DFT results

At the harmonic transition-state theory on r2SCAN+rVV10//rev-vdW-DF2 level, the transfer of one hydrogen atom from CH3OH* to the surface, leaving CH2OH*, on Ru(0001) initially covered with 1.3 Cp rings/nm² (1.59 nm² cell) (remark: the same calculation in rev-vdW-DF2 missed its lab check on clean surfaces' barriers; any barrier to entering the layer is left out) shows a log10 of the reaction probability per collision from the gas (300 °C, if the layer doesn't block it) of -2.0.

At the harmonic transition-state theory on rev-vdW-DF2 level, the dissociation of adsorbed CH3CH2I to adsorbed CH3CHI and H on Rh(111) with 1.9 preadsorbed acetylacetonate ligands per nm² (1.57 nm² cell, acac: acetylacetonate) (remark: this method missed its lab check on clean surfaces' barriers; any barrier to entering the layer is left out) shows a log10 of the reaction probability per collision from the gas (300 °C, if the layer doesn't block it) of -0.3.

According to harmonic transition-state theory on optB88-vdW//rev-vdW-DF2, *MoO2Cl2 → *MoO2Cl + *Cl on Mo(110) predosed with aluminum to 14.3 atoms nm⁻² (1.12 nm² cell) (remark: the same calculation in rev-vdW-DF2 missed its lab check on clean surfaces' barriers; may be too fast, as any rise to the separated fragments isn't counted) has a log10 of the reaction probability per collision from the gas (300 °C) of 0.0.

At the harmonic transition-state theory on optB88-vdW//rev-vdW-DF2 level, the reaction Ir(MeCp)(cod)* → Ir(cyclo[CCH2CH2CHCHCH2CH2CH])(MeCp)* + H* on Ir(111) precovered with 5.6 CO per nm² (1.61 nm² cell, cod: 1,5-cyclooctadiene) (remark: the same calculation in rev-vdW-DF2 missed its lab check on clean surfaces' barriers; any barrier to entering the layer is left out; may be too fast, as any rise to the separated fragments isn't counted) shows a log10 of the reaction probability per collision from the gas (300 °C, if the layer doesn't block it) of 0.0.

At the harmonic transition-state theory on optB88-vdW//rev-vdW-DF2 level, the reaction Ni(dmap)2* → Ni(CH3N(CH3)CHCH(CH3)O)(dmap)* + H* on Ni/Si-terminated NiSi(111) precovered with 3.9 I per nm² (1.54 nm² cell, dmap: 1-dimethylamino-2-propoxide) (remark: the same calculation in rev-vdW-DF2 missed its lab check on clean surfaces' barriers; the barrier may be far too high, as the path may not begin at the reactant's lowest pose; the layer rearranges into a higher form than its reference, and a lower one may exist; any barrier to entering the layer is left out; may be too fast, as any rise to the separated fragments isn't counted) shows a log10 of the reaction probability per collision from the gas (300 °C, if the layer doesn't block it) of 0.0.

At the harmonic transition-state theory on r2SCAN+rVV10//rev-vdW-DF2 level, the surface reaction AlF3_ad → AlF2_ad + F_ad on Al-terminated Al3Ta(110) in the presence of 8.6 coadsorbed C per nm² (1.4 nm² cell) (remark: the same calculation in rev-vdW-DF2 missed its lab check on clean surfaces' barriers; the layer has a lower arrangement that the search missed; the surface itself rearranges; counts from the reactant's rearranged layer; the top may be too high, as its layer is in a higher form than the reactant's; may include a further rebuilding of the surface; any barrier to entering the layer is left out) shows a log10 of the reaction probability per collision from the gas (300 °C, if the layer doesn't block it) of 0.0.

At the harmonic transition-state theory on RPBE//rev-vdW-DF2 level, dissociation of adsorbed Ti(CH3)Cl3 into adsorbed TiCl3 and CH3 on the Si-terminated (111) surface of C54 TiSi2 carrying 3.7 N(CH3)2 per nm² (1.36 nm² cell) (remark: the barrier may be far too high, as the path may not begin at the reactant's lowest pose; any barrier to entering the layer is left out; may be too fast, as any rise to the separated fragments isn't counted) shows a log10 of the reaction probability per collision from the gas (300 °C, if the layer doesn't block it) of -14.2.

At the harmonic transition-state theory on RPBE//rev-vdW-DF2 level, the reaction MoH2Cp2* → MoH2(Cp)* + (Cp)* on Si-terminated tetragonal MoSi2(112) precovered with 3.6 N(CH3)2 per nm² (1.65 nm² cell) (remark: a lower path may have been missed; DFT didn't follow the whole path; may be too fast, as any rise to the separated fragments isn't counted) shows a log10 of the reaction probability per collision from the gas (300 °C, if the layer doesn't block it) of -39.3.

According to harmonic transition-state theory on rev-vdW-DF2, the surface reaction SiH4* → SiH3* + H* on silicon-terminated CoSi2(111) precovered with 6.3 CH2CHCH2/nm² (1.12 nm² cell) (remark: this method missed its lab check on clean surfaces' barriers; the barrier may be too high, as the path starts above the reactants' lowest state; the surface itself rearranges; the layer rearranges into a higher form than its reference, and a lower one may exist; the search may have missed a lower arrangement of the layer; the barrier may be too low, as DFT didn't follow the whole path) has a log10 of the reaction probability per collision from the gas (300 °C, if the layer doesn't block it) of -20.3.

At the harmonic transition-state theory on RPBE//rev-vdW-DF2 level, the reaction H2* → 2 H* on Si-terminated Mo3Si(110) precovered with 17.7 H per nm² (1.35 nm² cell) (remark: the layer rearranges into a higher form than its reference, and a lower one may exist; the search may have missed a lower arrangement of the layer) shows a log10 of the reaction probability per collision from the gas (300 °C, if the layer doesn't block it) of -6.8.

According to harmonic transition-state theory on RPBE//rev-vdW-DF2, the reaction Ru(CO)4* → Ru(CO)3* + CO* on Al-terminated RuAl(100) precovered with 5.6 CH3 per nm² (1.07 nm² cell) (remark: the layer rearranges into a higher form than its reference, and a lower one may exist; may be too fast, as any rise to the separated fragments isn't counted) has a log10 of the reaction probability per collision from the gas (300 °C, if the layer doesn't block it) of -13.2.

At the harmonic transition-state theory on rev-vdW-DF2 level, transfer of a N(CH3)2 ligand from adsorbed Al(N(CH3)2)2(EtCp) to the Al-terminated NiAl(100) surface, leaving Al(N(CH3)2)(EtCp)* (remark: this method missed its lab check on barriers) shows a log10 of the reaction probability per collision from the gas (300 °C) of 0.0.

According to harmonic transition-state theory on optB88-vdW//rev-vdW-DF2, the reaction Al(CH3)2Cl* → Al(CH3)Cl* + CH3* on Al-terminated Al3Ti(110) precovered with 6.4 I per nm² (1.4 nm² cell) (remark: the same calculation in rev-vdW-DF2 missed its lab check on clean surfaces' barriers; the layer has a lower arrangement that the search missed; the barrier may be too high, as the path starts above the reactants' lowest state; the surface itself rearranges; counts from the reactant's rearranged layer; the top may be too high, as its layer is in a higher form than the reactant's; DFT didn't follow the whole path; may be too fast, as any rise to the separated fragments isn't counted) has a log10 of the reaction probability per collision from the gas (300 °C, if the layer doesn't block it) of -19.8.

At the harmonic transition-state theory on optB88-vdW//rev-vdW-DF2 level, the reaction SiH3CH3* → CH3* + SiH3* on Si-terminated tetragonal WSi2(112) precovered with 6.4 Br per nm² (1.24 nm² cell) (remark: the same calculation in rev-vdW-DF2 missed its lab check on clean surfaces' barriers; the layer has a lower arrangement that the search missed; the surface itself rearranges; the layer rearranges into a higher form than its reference, and a lower one may exist; only an estimate, as no saddle converged) shows a log10 of the reaction probability per collision from the gas (300 °C, if the layer doesn't block it) of -22.3.

According to harmonic transition-state theory on r2SCAN+rVV10//rev-vdW-DF2, the reaction SiH4* → SiH3* + H* on Ni-terminated δ-Ni2Si(100) (axes b < a < c) precovered with 1.9 (EtCp) per nm² (1.57 nm² cell) (remark: the same calculation in rev-vdW-DF2 missed its lab check on clean surfaces' barriers; any barrier to entering the layer is left out) has a log10 of the reaction probability per collision from the gas (300 °C, if the layer doesn't block it) of 0.0.

According to harmonic transition-state theory on RPBE//rev-vdW-DF2, the surface reaction Si2Cl6(a) → 2 SiCl3(a) on Si-terminated TaSi2 (10-12) precovered with 5.2 I per square nanometre (1.53 nm² cell) (remark: only an estimate, as no saddle converged; may be too fast, as any rise to the separated fragments isn't counted) has a log10 of the reaction probability per collision from the gas (300 °C, if the layer doesn't block it) of -24.9.

At the harmonic transition-state theory on r2SCAN+rVV10//rev-vdW-DF2 level, the reaction IrCl(CO)3* → Ir(CO)3* + Cl* on Si-terminated IrSi(011) (axes b < a < c) precovered with 7.6 CH3 per nm² (1.57 nm² cell) (remark: the same calculation in rev-vdW-DF2 missed its lab check on clean surfaces' barriers; the saddle has no imaginary mode on a rigid slab; the surface itself rearranges; the layer rearranges into a higher form than its reference, and a lower one may exist; may be too fast, as any rise to the separated fragments isn't counted) shows a log10 of the reaction probability per collision from the gas (300 °C, if the layer doesn't block it) of -9.3.

According to harmonic transition-state theory on r2SCAN+rVV10//rev-vdW-DF2, the reaction IrCl(CO)3* → IrCl(CO)2* + CO* on Al/Ir-terminated IrAl(110) precovered with 2.0 CH3CH(CH2)CH3 per nm² (1.02 nm² cell) (remark: the same calculation in rev-vdW-DF2 missed its lab check on clean surfaces' barriers; may be too fast, as any rise to the separated fragments isn't counted; further bonds break past the saddle) has a log10 of the reaction probability per collision from the gas (300 °C, if the layer doesn't block it) of 0.0.